Simulation summary

| Crystal | Space group | Case | Theory | Remark | Result |
|---|---|---|---|---|---|
| Hg2Ga2Se3Te | R3m, #160 | - | r²SCAN+D3(BJ) | - | theoretical E_gap 0.16 eV |
| Ti4NiCu3 | P4mm, #99 | - | SevenNet-0 (machine-learned potential) | - | volume 14.3 Å^3/atom |
| SrCa2Zn2 | Cmmm, #65 | - | GGA-PBEsol | - | density of states within about 0.2 eV of the Fermi energy 0.911 states/eV per atom |
| TiPd5P | P4/mmm, #123 | - | r²SCAN | without LO-TO splitting | highest Γ-point phonon frequency 321 cm⁻¹ |
| LaAuZn2Ga | I4mm, #107 | - | r²SCAN | - | E_f -0.61 eV per atom |
| CuRhSe2 | R-3m, #166 | - | r²SCAN | - | reflectance at 589 nm 67.12 %; refractive index at 589 nm 2.513; absorption index k at 589 nm 4.270; refractive index at 193 nm 1.471; absorption index k at 193 nm 1.750 |
| ordered Ta0.5Nb0.5W3 | P4/mmm, #123 | - | r²SCAN | doubtful: the k-mesh, or the interpolation on it, may be too coarse | density of states within about 0.2 eV of the Fermi energy 0.356 states/eV per atom |
| ordered Al0.6Ga0.4As | Imm2, #44 | - | HISS | - | theoretical E_gap 2.33 eV |
| Pb2CdSe2Te | P3m1, #156 | - | HSE | - | min. optical phonon freq. at Γ (imag. as negative) 36.40 cm⁻¹ |
| Rb2AsOF5 | I4mm, #107 | ε_biax = +1% in the (110) plane | HSE | - | theoretical E_gap 5.47 eV |
| Ba2SrLaO4 | C2/m | - | GGA-PBEsol | - | volume 18.4 Å^3/atom |
| LaMgAg | I4/mmm, #139 | - | WC | - | density of states within about 0.2 eV of the Fermi energy 1.013 states/eV per atom |
| V3PtN | Pmmm, #47 | - | HSE | - | volume 11.7 Å^3/atom |
| Ti5Cr | P4/mmm, #123 | - | r²SCAN+rVV10 | - | density of states within about 0.2 eV of the Fermi energy 1.625 states/eV per atom |
| BaCa2Mg | Fm-3m | - | HSE | - | volume 39.9 Å^3/atom |
| 27R-SiC | - | +2% axial strain in the [0001] direction | GGA-PBEsol | - | E_strain 6.708 meV atom⁻¹; uniaxial stress σ (positive in tension) 10.29 GPa |